Simulation summary

We ran r²SCAN molecular dynamics on a primary knock-on silicon atom in SiO2 (α-quartz type, PKA coordinated by 4 O, 180-atom supercell, 0 K, recoil direction [-0.06 -0.94 1 0.29], 48° from the direction to a bonded neighbor, impact parameter 1.2 Å with the O atom 1.1 Å ahead, PKA energy 35.7 eV, single trajectory) and found that its number of vacant O sites left is 0.00, its number of vacant Si sites left is 1, its number of atoms left out of place (interstitial, shifted or on another element's site) is 7, its number of atoms that took a like atom's site is 0.00 and its final distance of the struck atom from its site is 2.7 Å.